Computed values

r2SCAN+rVV10 run on wurtzite GaN doped with 16.7% Sb on the cation sites, stress-free, one quasi-random Ga40Sb8N48 cell finished: CN_eff(Ga) = 4.0, mean bond length around Ga = 1.960 Å, CN_eff(Sb) = 3.5, mean bond length around Sb = 2.157 Å, CN_eff(N) = 3.8, mean bond length around N = 1.974 Å
r2SCAN+rVV10 run on α-cristobalite SiO2(101) with 4.9 single silanols per nm², O atom (in C2H7OSi; bonded to H and Si; accepting an H bond from O, donating an H bond to O) of the adsorbed product of the step O-SiMe2(NMe2)* + H2O → O-SiMe2(OH)* + HNMe2 (earlier: SiMe2(NMe2)2 binds at O-H and loses NMe2 as HNMe2), coverage 0.61 per nm² (remark: the product may have lower forms) finished: O–H bond length = 0.97 Å, O–Si bond length = 1.66 Å, hydrogen-bond distance to the H of the donor O–H group = 1.78 Å, H···O distance of the donated hydrogen bond = 2.00 Å, Δz above the uppermost heavy atom of the adsorbate-free surface = 1.1 Å
HISS run on wurtzite AlN (P6_3mc, No. 186), N-on-Al antisite, net spin 1 μB at charge -3 and 0 μB at charge -4, in a metastable form at charge -3 (remark: an unsure charge correction) finished: generalised configuration coordinate offset ΔQ between the -3 and -4 charge states = 5.01 amu^½ Å, maximum atomic displacement between charge states -3 and -4 = 0.85 Å
RPBE-D3//r2SCAN+rVV10 run on RuO4 on am-HfO2 with a surface OH concentration of 6.7×10¹⁴ cm⁻², coverage 0.84 per nm², intact (remark: not checked against measurements; the gap nearly closes, so it's sensitive to the cell and method; one small patch, and a learned potential made the glass) finished: adsorption energy, defined as E(adsorbate/surface) − E(surface) − E(free adsorbate) = -0.67 eV
r2SCAN molecular dynamics run on C (Fd-3m, No. 227), knocked-on carbon atom, bonded to 4 C, 184-atom cell at 0 K, kicked along [-1 -0.52 -0.09], 43° from pointing at a bonded neighbour, on a line that passes 0.8 Å from the C atom 2.4 Å ahead, one trajectory after a recoil of 39.1 eV finished: potential energy relative to the perfect crystal at 2.25 fs = 6.28 eV, potential energy relative to the perfect crystal at 3.17 fs = 10.37 eV, potential energy relative to the perfect crystal at 5.17 fs = 14.73 eV, potential energy relative to the perfect crystal at 7.45 fs = 19.25 eV, potential energy relative to the perfect crystal at 10.75 fs = 26.04 eV, potential energy relative to the perfect crystal at 15.98 fs = 25.27 eV
r2SCAN run on amorphous In-Ga-Zn oxide (In:Ga:Zn = 2:1:3), interstitial H (charge 0; with a neutral H atom or a hole on O) (remark: not checked against measurements; a learned potential made the glass; such forms are almost never the stable ones; most sites ionize in HSE06) finished: square root of the second central moment of the full In, Ga and H EPR hyperfine pattern (mean over 4 sites) = 13.9 mT, total In, Ga and H hyperfine broadening of the ESR signal (1σ), lowest of 4 sites = 8.4 mT, square root of the second central moment of the full In, Ga and H EPR hyperfine pattern, maximum over 4 sites = 18.2 mT, 1σ scatter over 4 sites in the square root of the second central moment of the full ESR spectrum from In, Ga and H hyperfine splittings = 4.5 mT
PBE0-D3(BJ)/SMD//B3LYP-D4 with no outer waters run on the aqueous equilibrium [TiO(OH)4]²⁻ + C4H6O6 ⇌ [Ti(C4H3O6)(OH)3(H2O)]²⁻ + H2O, ligand, in any protonation state: L-tartrate (remark: not checked against measurements, and ωB97M-V/SMD's mean absolute error on binding constants is 8.1 log units) finished: log_10 K (25 °C) = 24.9
HSE06 on r2SCAN geometries run on amorphous In-Ga oxide (In:Ga = 3:1), O atom (bonded to 4 In at 2.13 to 2.40 Å), defect-free, quenched sample 3 (remark: such values missed their lab check; a learned potential made the glass) finished: ¹⁷O quadrupole coupling C_Q (eQV_zz/h) = -2.05 MHz
PBEsol run on H segregated at the Σ7 (321)[-111] symmetric tilt grain boundary in fcc Cu, one solute atom per 0.96 nm² (remark: only its sign in r2SCAN was checked against measurements) finished: solute-induced change in the work of separation per solute atom in the Rice-Wang model, lowest-energy site on either fracture surface (negative = embrittling) = -0.51 eV
RPBE on r2SCAN+rVV10 geometries run on Mo/1H-MoS2 monolayer with one upper-face S monovacancy (one Mo atom, no substrate) (remark: not checked against measurements; from below, a trap on the path costs more to leave; assumes that the spin changes freely) finished: top-to-bottom penetration barrier (E_b) from the as-landed adsorbed state = 3.65 eV, E_a for penetration of the sheet from below, from the landing site = 1.62 eV
RPBE run on fcc Rh, substitutional Al atom (remark: the same calculation in PBEsol missed its lab check) finished: triply degenerate eigenvalue of the elastic dipole tensor (> 0 for dilatation of the crystal) = -0.3 eV
rev-vdW-DF2 run on adsorbate-free Ru(0001) surface, ordered monolayer of the amine C6H7N (R-NH2 → RNH2*, R = phenyl), 3.17 molecules per nm², 1 per cell (remark: this kind of calculation missed its lab check; such changes were mostly too negative) finished: change in work function after coating (Δφ) = -2.05 eV
CCSD(T)//ωB97X-D3(BJ) run on TaH + O⁻ channel of DEA to gaseous Ta(O)H (remark: not checked against measurements; includes a large, rough spin-orbit shift; a ground state's spin is unsure) finished: thermochemical threshold E_th(0 K) = 6.60 eV
HSE06 run on β-Ga2O3 (C2/m, No. 12), Ca substituting for Ga, octahedral Ga site, charge -1 finished: Ca–O distance (5th to 6th nearest O atoms) = 2.30 Å, bond-stretching force constant k between Ca and its 5th through 6th closest O atoms = 3.3 eV/Å²
r2SCAN + a Boltzmann size-effect model run on Li2AgIn (F-43m), (111) top surface, current in that plane and perpendicular to [10-1], single crystal with fully diffuse surfaces (remark: not checked against measurements; its bulk resistivity comes from a calculation that missed its lab check) finished: thin-film resistivity at 295 K and 5 nm thickness = 17.7 μΩ-cm, thin-film resistivity at 295 K and 10 nm thickness = 12.8 μΩ-cm, thin-film resistivity at 295 K and 20 nm thickness = 10.2 μΩ-cm
a collision-limit estimate on r2SCAN-D4//PBE0-D3(BJ) run on the gas-phase reaction Se(OMe)2 → Se(OMe) + OMe (remark: not checked against measurements) finished: log10 k_∞ (s⁻¹), upper bound, 200 °C = -5.5, log10 k_∞ (s⁻¹), upper bound, 300 °C = -1.3, log10 k_∞ (s⁻¹), upper bound, 400 °C = 1.7